DFT results

Compound, Case, Method, Minimum interatomic distance between H of the adsorbed molecule and Ru of the substrate surface [angstrom], Precursor Hf height above the top non-hydrogen atom of the undisturbed layer [angstrom], net Bader charge on the adsorbed molecule [e]
clean (0001) facet of Ru, "bis(cyclopentadienyl)dimethylhafnium adsorbed on a full inhibitor layer of aniline (bound by aniline → C6H6N* + ½ H2; 1.9 per nm²), simulation cell cross-section 1.57 nm²", r²SCAN+rVV10, 2.14, 2.7, 0.03